Calculated properties

At the PBEsol level, disodium sulfide (space group P6$_{3}$/mmc, No. 194) shows an energy per atom referenced to the Fm$\bar{3}$m structure of 88.34 meV/atom.
According to GFN1-xTB (tight binding), zirconium disulphide (space group Pa$\bar{3}$, No. 205) has an energy per atom referenced to the Fm$\bar{3}$m structure of -68.21 meV/atom.
According to PBE, dicopper telluride (space group Imm2, No. 44) has an energy per atom referenced to the Fm$\bar{3}$m structure of 3.51 meV/atom.
According to PBE, rhombohedral double perovskite Ba$_{2}$BiTaO$_{6}$ has an energy per atom referenced to the Fm$\bar{3}$m structure of -20.02 meV/atom.